Computed values

| formula | symmetry | system | theory | remark | result |
|---|---|---|---|---|---|
| Ni2TiRe2TeO14 | #143 | - | r2SCAN+U+rVV10 | the magnetic order is undecided | maximum local magnetic moment 1.72 μ_B; magnetization 0.00 T; magnetic energy difference ΔE = E_other − E_FM (lowest-energy other order) -1.5 meV per magnetic atom |
| RbScAl4CTeSe5 | Cm | B on C's site | r2SCAN+rVV10, against HSE06's band edges | - | donor level below the CBM 2.01 eV; dopant acceptor level above the VBM 0.51 eV; deepest defect level measured from the nearest band edge 0.51 eV |
| Ti3CdTlB4 | #156 | - | r²SCAN | - | cell volume per atom 12.5 Å³ per atom |
| K2ZnO2 | Ibam | (010) surface | r2SCAN+rVV10 | - | surface energy 0.52 J/m^2 |
| (011) YPt2Cu7Au3 surface | #44 | same orientation, cut at a different position | r²SCAN | - | surface energy 1.35 J/m^2 |
| Pa2CCl | #166 | - | r2SCAN+rVV10 | with spin-orbit coupling | energy relative to the most stable decomposition products 35 meV atom⁻¹ |
| Mn3Ga2Al | #65 | - | r²SCAN | - | calculated density 6.52 g/cm³; energy relative to the most stable decomposition products -1 meV atom⁻¹; crystal binding energy relative to isolated atoms 3.43 eV per atom; DOS at E_F 0.34 per eV per atom |
| (111) LiNiIn2 surface | #225 | spin-paired calculation | r2SCAN+rVV10 | - | surface energy 1.05 J/m^2 |
| KS9 | #15 | - | HSE | - | calculated direct gap E_g^dir 2.83 eV |
| TiAlGe | #129 | - | r²SCAN | - | bulk modulus B 110 GPa |
| (104) BaIrTe3 surface | #62 | - | r²SCAN | - | surface energy 0.48 J/m^2 |
| La2Te3O12 | #164 | - | r²SCAN | - | magnetic moment 0.00 μB/atom |
| LiMg3Mn3Ti7N14 | #1 | - | r²SCAN | - | calculated band gap 0.00 eV |
| (001) ordered MgSe0.5S1.5 surface | #4 | - | r2SCAN+rVV10 | - | surface energy 0.55 J/m^2 |
| KNaGa2Ti4O12 | P-1 | - | r2SCAN+rVV10 | - | magnetic moment 0.00 μB/atom |
| CsTaS2 | #194 | - | r2SCAN+rVV10 | - | bulk modulus B 83 GPa |
| SrC2 (strontium carbide) | #152 | - | HSE06 with spin-orbit coupling where it matters, over all directions | - | average electron effective mass 0.57 mₑ |
| AlSi3C3N | #156 | Sc dopant on a Si site (Sc(Si)) | the study of a defect (r2SCAN, along one configuration coordinate) | - | defect luminescence FWHM at 300 K 0.41 eV; HR factor of the defect 4.6 |
| KBa2AlO4 | Pnma | - | r²SCAN | - | ΔH_f -2.79 eV per atom |
| Ba2PdAs | P21/m | - | r²SCAN | - | maximum local magnetic moment 0.03 μ_B; magnetization 0.03 T; magnitude of the spin polarisation of the Fermi-level density of states 9 % |
| (11-23) Pb3Ge2Se6 surface | #167 | - | r²SCAN | - | surface energy 0.21 J/m^2 |
| Zr7Co4ZnAs8 | P3m1 | - | r²SCAN | - | modulus of rigidity (G) 55 GPa; Young's modulus E 144 GPa |
| WAl4Si2 | #63 | - | GGA-PBEsol | - | magnetic moment 0.00 μB/atom |
| Ca6HfO8 | Fm-3m | - | r²SCAN | - | calculated density 4.20 g/cm³; energy relative to the most stable decomposition products 12 meV atom⁻¹; crystal binding energy relative to isolated atoms 6.12 eV per atom |
| KNb2Cl9 | P63/mmc | - | G0W0 with spin-orbit coupling | - | calculated band gap 2.06 eV |
| Ca2SnS4 | #55 | - | r2SCAN+rVV10 | - | magnetic moment 0.00 μB/atom |
| GeSb2O6 | #149 | - | r2SCAN+D4 | - | ΔH_f -1.56 eV per atom |
| (011) Mn4Fe3Ga2 surface | #2 | - | r²SCAN | - | surface energy 1.64 J/m^2 |
| TmCu3I3Cl3 | #157 | - | r²SCAN | - | bulk modulus B 16 GPa |
| SrLaAlTiO6 | P4mm | - | HSE | - | magnetic moment 0.00 μB/atom |
| GeSe2 (germanium diselenide) | #43 | (110) surface plane | r2SCAN+rVV10 | - | surface energy 0.35 J/m^2 |
| LuScC | #216 | - | r²SCAN | - | magnetic moment 0.00 μB/atom |